First-principles data

Task: estimate the PBE0@PBE result for 2H-WSe<sub>2</sub> (under biaxial strain of -3.6% in the (0001) plane, other dimensions fixed).
Answer: computed band gap 1.9 eV
As measured, unstrained WSe2 (P63/mmc) has a band gap of 1.2 eV (indirect).